{"compound": "α-SnO", "space_group": "P4/nmm", "system": "interstitial H next to interstitial H, charge 0, C4v symmetry", "method": "HSE06 at r2SCAN's lattice", "bond length H-H (at the defect) [Å]": 0.754}